Simulation summary

[a collision-limit estimate on ωB97M-V//PBE0-D3(BJ)] gas-phase reaction Zr(MeCp)2Me(OMe) → Zr(MeCp)Me(OMe) + MeCp (remark: not checked against measurements): log10(k∞,max/s⁻¹) at 200 °C = -20.5, log10(k∞,max/s⁻¹) at 300 °C = -13.2, log10(k∞,max/s⁻¹) at 400 °C = -8.0